compound  space group  method  remark  pressure coefficient of the band gap dE_g/dP [meV/GPa]  calculated volume deformation potential of the band gap aV [eV]  calculated dE_g^dir/d ln V [eV]  K [GPa]
monoclinic PrB3O6 (praseodymium metaborate)  C2/c, monoclinic  DFT (r2SCAN)  4f levels left out  45.1  -5.64  -5.90  125
monoclinic C8H6N3NaO2  C2/c, monoclinic  r²SCAN+rVV10  -  -96.0  1.63  1.41  16.9